Computed values

orthorhombic PdSnSe₂(101) surface [Pmn2₁, #31] | r2SCAN+rVV10 | γ_surf: 0.55 J/m^2
tetragonal LiDyOSe [P4/nmm, #129] | r2SCAN+rVV10 | average volume per atom: 16.7 Å³ per atom
orthorhombic V₂BC(111) surface [Cmcm, #63] | DFT-PBEsol | workfunction: 4.52 eV
zuktamrurite (FeP₂) | BSE on r2SCAN | linear dichroism in P K-edge XAS: 0.38 Mb | Bethe-Salpeter exciton binding energy E_b of the first P 1s absorption peak: -1.7 eV
Ga8GeO14 [Pmc21] | r2SCAN with independent particles and HSE06's gap, at 589 nm | birefringence at 589 nm (if below the direct band gap): 0.022 | refractive index n at 589 nm (below the direct band gap): 1.78
hexagonal Ba₂CuZn [P6₃/mmc, #194] | vdW-DF3-opt2 | average volume per atom: 35.8 Å³ per atom
orthorhombic Ta₂BC [Cmcm, #63] | DFT-PBEsol | bulk modulus K: 304 GPa
trigonal Sc₂WO₆ [P321, #150] | DFT-r2SCAN | density: 5.84 g/cm3 | decomposition energy ΔE_d (compound minus competing phases): -9 meV per atom | cohesive energy: 6.88 eV per atom